First-principles data

Crystal; Case; Functional; Remark; Result
aqueous equilibrium [WO3(OH)]⁻ + H3PO4 + H2O ⇌ [WO2(HPO4)(OH)(H2O)2]⁻; ligand, in any protonation state: phosphate; DLPNO-CCSD(T)/CBS//B3LYP-D4 plus ωB97M-V/SMD solvation with no outer waters; not checked against measurements, and ωB97M-V/SMD's mean absolute error on binding constants is 8.1 log units; log_10 K (25 °C) 2.9
gas-phase ion-pair formation e⁻ + Mo(NtBu)Cl → MoCl⁻ + NtBu⁺ (rearranged) + e⁻; -; ωB97M-V//ωB97X-D3(BJ); "not checked against measurements; a ground state's spin is unsure"; thermochemical threshold at 0 K 9.37 eV